First-principles data

beta-gallium sesquioxide [No. 12], Ga-site In (InGa), octahedral Ga site, neutral charge state, defect concentration 1 × 10²⁰ cm⁻³ by PBEsol (partly with r2SCAN force constants) + T-matrix and Boltzmann transport (remark: the same calculation in r2SCAN missed its lab check) -> mean phonon-defect scattering rate (1.5 THz) 0.95 ns⁻¹, mean phonon-defect scattering rate (2 THz) 4.9 ns⁻¹, mean phonon-defect scattering rate (3 THz) 48 ns⁻¹, mean phonon-defect scattering rate (4 THz) 41 ns⁻¹, mean phonon-defect scattering rate (6 THz) 30 ns⁻¹
ZnInGaO4 [R3m], As on In's site, ordered model, neutral, 1e20 defects/cm³ by HSE06 (partly with r2SCAN force constants) + T-matrix and Boltzmann transport (remark: the same calculation in r2SCAN missed its lab check; the real, disordered material conducts heat much less well) -> mean phonon-defect scattering rate (0.5 THz) 0.017 ns⁻¹, mean phonon-defect scattering rate (1 THz) 0.23 ns⁻¹, mean phonon-defect scattering rate (1.5 THz) 1.2 ns⁻¹, mean phonon-defect scattering rate (2 THz) 4.2 ns⁻¹, mean phonon-defect scattering rate (3 THz) 58 ns⁻¹, mean phonon-defect scattering rate (4 THz) 66 ns⁻¹
4H-SiC [P63mc], Mo on C's site, 4H polytype, hexagonal (h) C site, charge +2, Mo relaxed off the site, like an interstitial beside a vacancy, no free-carrier scattering, 1e20 defects/cm³ by r2SCAN + T-matrix and Boltzmann transport (remark: this method missed its lab check on dopants that give free carriers; the defect's scattering is probably a little low) -> mean phonon-defect scattering rate (2 THz) 1.9 ns⁻¹, mean phonon-defect scattering rate (3 THz) 110 ns⁻¹, mean phonon-defect scattering rate (4 THz) 59 ns⁻¹, mean phonon-defect scattering rate (6 THz) 240 ns⁻¹, mean phonon-defect scattering rate (8 THz) 240 ns⁻¹, mean phonon-defect scattering rate (12 THz) 190 ns⁻¹
wurtzite zinc monoxide [No. 186], Zn-site In (InZn), 1E20 defects/cc, defect charge +1, free-carrier scattering off by HSE06 (partly with r2SCAN force constants) + T-matrix and Boltzmann transport (remark: the same calculation in r2SCAN missed its lab check on dopants that give free carriers; the defect's scattering is probably a little low; the longest shear waves are probably too slow) -> mean phonon-defect scattering rate (0.5 THz) 0.013 ns⁻¹, mean phonon-defect scattering rate (1 THz) 0.25 ns⁻¹
ZB indium monoarsenide, In-site Zr (ZrIn), 1E20 defects/cc, defect charge +1, free-carrier scattering off by HSE06 (partly with r2SCAN force constants) + T-matrix and Boltzmann transport (remark: the same calculation in r2SCAN missed its lab check on dopants that give free carriers; the defect's scattering is probably a little low) -> mean phonon-defect scattering rate (0.5 THz) 0.14 ns⁻¹, mean phonon-defect scattering rate (1 THz) 4.1 ns⁻¹, mean phonon-defect scattering rate (1.5 THz) 34 ns⁻¹, mean phonon-defect scattering rate (2 THz) 46 ns⁻¹
B3 aluminium antimonide, Al-site B (BAl), N_defect = 1E+20 cm-3, zero defect charge by r2SCAN + T-matrix and Boltzmann transport (remark: this method missed its lab check) -> mean phonon-defect scattering rate (0.5 THz) 0.020 ns⁻¹, mean phonon-defect scattering rate (1 THz) 0.45 ns⁻¹, mean phonon-defect scattering rate (1.5 THz) 5.9 ns⁻¹, mean phonon-defect scattering rate (2 THz) 31 ns⁻¹, mean phonon-defect scattering rate (3 THz) 83 ns⁻¹
MgO [Fm-3m], In on Mg's site, charge +1, no free-carrier scattering, 1e20 defects/cm³ by PBEsol (partly with r2SCAN force constants) + T-matrix and Boltzmann transport (remark: the same calculation in r2SCAN missed its lab check on dopants that give free carriers; the defect's scattering is probably a little low) -> mean phonon-defect scattering rate (2 THz) 1.6 ns⁻¹, mean phonon-defect scattering rate (3 THz) 13 ns⁻¹, mean phonon-defect scattering rate (4 THz) 110 ns⁻¹, mean phonon-defect scattering rate (6 THz) 120 ns⁻¹, mean phonon-defect scattering rate (8 THz) 52 ns⁻¹, mean phonon-defect scattering rate (12 THz) 150 ns⁻¹
BN [F-43m], H on N's site, charge -2, H relaxed off the site, like an interstitial beside a vacancy, no free-carrier scattering, 1e20 defects/cm³ by PBEsol (partly with r2SCAN force constants) + T-matrix and Boltzmann transport (remark: the same calculation in r2SCAN missed its lab check on dopants that give free carriers; the defect's scattering is probably a little low; from a small supercell, whose images affect the defect strongly; rough, as a distortion around the defect is nearly unstable) -> mean phonon-defect scattering rate (3 THz) 0.61 ns⁻¹, mean phonon-defect scattering rate (4 THz) 2.0 ns⁻¹, mean phonon-defect scattering rate (6 THz) 12 ns⁻¹, mean phonon-defect scattering rate (8 THz) 44 ns⁻¹, mean phonon-defect scattering rate (12 THz) 170 ns⁻¹, mean phonon-defect scattering rate (16 THz) 150 ns⁻¹
cubic diamond (carbon), substitutional N (NC), charge state q = 0, spin S = 1/2, defect density 1×10²⁰ cm⁻³ by HSE06 (partly with r2SCAN force constants) + T-matrix and Boltzmann transport (remark: the same calculation in r2SCAN missed its lab check; leaves out scattering by the defect's spin or reorientation; from a small supercell, whose images affect the defect strongly) -> mean phonon-defect scattering rate (4 THz) 0.095 ns⁻¹, mean phonon-defect scattering rate (6 THz) 0.53 ns⁻¹, mean phonon-defect scattering rate (8 THz) 2.0 ns⁻¹, mean phonon-defect scattering rate (12 THz) 17 ns⁻¹, mean phonon-defect scattering rate (16 THz) 76 ns⁻¹, mean phonon-defect scattering rate (24 THz) 64 ns⁻¹
beta-trisilicon tetranitride, Si-site Zn (ZnSi), 1E20 defects/cc, defect charge -2, free-carrier scattering off by PBEsol (partly with r2SCAN force constants) + T-matrix and Boltzmann transport (remark: the same calculation in r2SCAN missed its lab check on dopants that give free carriers; the defect's scattering is probably a little low; this method makes the pure crystal's conductivity far too high) -> mean phonon-defect scattering rate (2 THz) 2.0 ns⁻¹, mean phonon-defect scattering rate (3 THz) 33 ns⁻¹, mean phonon-defect scattering rate (4 THz) 180 ns⁻¹, mean phonon-defect scattering rate (6 THz) 170 ns⁻¹, mean phonon-defect scattering rate (8 THz) 170 ns⁻¹, mean phonon-defect scattering rate (12 THz) 130 ns⁻¹
cubic gallium monoarsenide, B interstitial (B_i), 1E20 defects/cc, defect charge +1, free-carrier scattering off by HSE06 (partly with r2SCAN force constants) + T-matrix and Boltzmann transport (remark: the same calculation in r2SCAN missed its lab check on dopants that give free carriers; the defect's scattering is probably a little low; from a small supercell, whose images affect the defect strongly) -> mean phonon-defect scattering rate (0.5 THz) 0.035 ns⁻¹, mean phonon-defect scattering rate (1 THz) 0.94 ns⁻¹, mean phonon-defect scattering rate (1.5 THz) 22 ns⁻¹, mean phonon-defect scattering rate (2 THz) 85 ns⁻¹, mean phonon-defect scattering rate (3 THz) 63 ns⁻¹, mean phonon-defect scattering rate (4 THz) 74 ns⁻¹
zinc-blende GeSi [F-43m], interstitial P, ordered model, charge +1, no free-carrier scattering, 1e20 defects/cm³ by r2SCAN + T-matrix and Boltzmann transport (remark: this method missed its lab check on dopants that give free carriers; the real, disordered material conducts heat much less well; rough, as an atom is too loosely held to be harmonic) -> mean phonon-defect scattering rate (0.5 THz) 0.0065 ns⁻¹, mean phonon-defect scattering rate (1 THz) 0.16 ns⁻¹, mean phonon-defect scattering rate (1.5 THz) 120 ns⁻¹, mean phonon-defect scattering rate (2 THz) 9.3 ns⁻¹, mean phonon-defect scattering rate (3 THz) 69 ns⁻¹, mean phonon-defect scattering rate (4 THz) 110 ns⁻¹